Calculations on BaGeS2 (Pmc21) with r2SCAN+rVV10 yield a pressure derivative of the band gap of -1.0 meV/GPa, a calculated V(dE_g/dV) of 0.05 eV, a calculated logarithmic volume derivative of the minimum direct bandgap of 1.03 eV and a bulk modulus B of 44.6 GPa. Calculations on Sr3BiMn2Ti2O12 (C2/m, No. 12) with r2SCAN+U yield an elastic constant C11 of 311 GPa, an elastic constant C12 of 107 GPa, an elastic constant C13 of 107 GPa, an elastic constant C22 of 346 GPa, an elastic constant C23 of 109 GPa and an elastic constant C33 of 339 GPa. With r²SCAN, we obtain for TiNb4Ge3 (I4/mcm, No. 140) a formation energy per atom of -0.58 eV atom⁻¹. With r²SCAN, we obtain for Zr6C3ON2 (C2/m) an average QTAIM charge of Zr of 1.98 e, an average QTAIM charge of C of -2.18 e, an average QTAIM charge of O of -1.50 e and an average QTAIM charge of N of -1.92 e. With r2SCAN+U+rVV10, we obtain for RbMnRuCl6 (P312) a mean atomic volume of 28.1 Å³/atom. Calculations on Y2Pa2Se7 (Imm2, No. 44) with r²SCAN yield an average volume of yttrium atoms by Bader partitioning of 15.2 Å^3, an average volume of protactinium atoms by Bader partitioning of 20.4 Å^3 and an average volume of selenium atoms by Bader partitioning of 28.4 Å^3. With r²SCAN, we obtain for Hf4MnRu3 (P4/mmm, No. 123) a Hf 5d projected DOS at the Fermi level (states/eV per Hf atom) of 0.20, a Mn 3d projected DOS at the Fermi level (states/eV per Mn atom) of 1.43 and a Ru 4d projected DOS at the Fermi level (states/eV per Ru atom) of 0.18. With r²SCAN, we obtain for Ru2GeSb (Pmc2_1, No. 26) an average QTAIM charge of Ru of -0.32 e, an average QTAIM charge of Ge of 0.24 e and an average QTAIM charge of Sb of 0.40 e. With r²SCAN, we obtain for SrMg3SiN4 (I4_1/a, No. 88) a hole effective mass mh* in the (001) plane of 2.9 m₀ and a hole effective mass along [001] of 2.0 m₀. With r²SCAN, we obtain for ZrPdAgIn (F-43m, No. 216) a density of states at the Fermi energy of 0.37 per eV per atom. With r²SCAN, we obtain for Ca3Cd2Ga (P-3m1, No. 164) an electric field gradient Vzz at Cd of -0.97 ×10²¹ V/m², an asymmetry parameter of the electric field gradient at Cd of 0.00, an electric field gradient Vzz at Ga of 1.02 ×10²¹ V/m², an asymmetry parameter of the electric field gradient at Ga of 0.00, an absolute value of the nuclear quadrupole coupling constant of gallium of 4.23 MHz and a highest-frequency Ga NQR line of 2.12 MHz. Calculations on Cu2MnAl Heusler alloy (Fm-3m) with r²SCAN yield a plasma energy of 7.24 eV, a root mean square (RMS) electron velocity on the Fermi surface of 9.23 ×10⁵ m/s, a ρλ of 9.29 ×10⁻¹⁶ Ω m² and a current spin polarisation P of 55 %.